Simulation summary

When M-type LuTaO₄ (biaxial ε_∥ = -1%, (001) plane) is calculated with SOGGA11, the calculated minimum vertical band gap is 4.422 eV.

We ran LDA on cubic AgBC₄N₄ (P4̄3m) and found that its calculated minimum vertical band gap is 4.382 eV.